{"compound": "zinc-blende boron phosphide", "space_group": "F-43m, No. 216", "system": "Te_{B} defect, 1 in 27", "method": "hybrid DFT (HSE06)", "calculated electronic gap between occupied and empty levels [eV]": 0.000}
{"compound": "mercuric sulfide (HgS)", "space_group": "P4_2/mnm, No. 136", "system": "(101) surface plane, 14.4 Å film", "method": "DFT (r2SCAN)", "surface energy [J m⁻²]": 0.00}